Calculated properties

Task: estimate the r2SCAN with HSE06 band edges result for IrSn2 on GaAs(001) (remark: this method failed its lab check).
Answer: n-type Schottky barrier height 0.78 eV and p-type Schottky barrier height 0.45 eV

Task: estimate the r2SCAN with HSE06 band edges result for a crystalline HfTiC2 gate on a-HfO2, interfacial oxygen 4.5 nm⁻² (remark: a learned potential made the glass; doubtful).
Answer: p-type Schottky barrier height 4.287 eV

Task: estimate the r2SCAN+rVV10 result for AgMg(110) on MoB2(10−14) (rhombohedral MoB2 structure).
Answer: interface separation energy 2.64 J/m^2, work of adhesion (limited to the metal's work of cohesion) 2.18 J/m^2, equilibrium contact angle 0 degrees and interlayer distance at the interface 1.93 angstrom

Task: estimate the r²SCAN result for an YSb contact to 3C-SiC(110).
Answer: interfacial energy 2.51 J/m^2